Calculated properties

When triclinic C14H4S12 [P-1] is calculated with rVV10 (remark: doubtful), the directionally averaged hole effective mass (harmonic mean) is 1.653 m_0.
When trigonal HfNbSe4 [P-3m1] is calculated with r2SCAN, the N(E) within ~0.4 eV of E_F is 0.355 states/eV per atom.
When orthorhombic scandium oxyiodide [Pmmn] is calculated with vdW-DF-cx, the m_e* is 1.33 m_0.
When Sr2Au3AlGe4 [P-4m2] is calculated with LDA, the N(E) within ~0.2 eV of E_F is 0.313 states/eV per atom.
When trigonal In6AsP5 [P31m] (+1.5% shear, axes [11-20] and [1-100]) is calculated with r2SCANh, the calculated band gap is 1.41 eV.
We ran HSE06 on face-centered cubic metallic rhodium (+1% [110] uniaxial strain) and found that its N(E) within ~0.2 eV of E_F is 0.901 states/eV per atom and its Fermi velocity averaged over the Fermi surface is 7.891 10⁵ m/s.
We ran PBEsol on Mg6WO8 [Fm-3m] and found that its lowest optical phonon frequency at Γ (imaginary shown as negative) is 174.2 cm⁻¹.
When Mo4HfSiN2 [P-6m2] is calculated with PBEsol, the atomic volume is 13.5 A^3/atom.
When tetragonal PrMo2Si2C [P4/mmm] (-2.25% equibiaxial strain in (001)) is calculated with PBEsol, the spectral reflectance at 589 nm is 50.27 %, the index of refraction at 589 nm is 3.238, the optical extinction coefficient at a wavelength of 589 nm is 2.843, the index of refraction at 193 nm is 1.873 and the optical extinction coefficient at a wavelength of 193 nm is 2.527.
We ran HSE06 on rhombohedral BaCaBiBr [R-3m] and found that its calculated minimum direct energy gap is 2.464 eV and its directionally averaged hole effective mass (harmonic mean) is 1.912 m_0.
We ran r2SCAN on monoclinic AlGaO3 [C2/c] (+1.6% equibiaxial strain in (001)) and found that its m_e* is 0.34 m_0.
We ran r2SCAN on orthorhombic Ti2V4Pd3 [Fmm2] and found that its N(E) within ~0.2 eV of E_F is 1.270 states/eV per atom.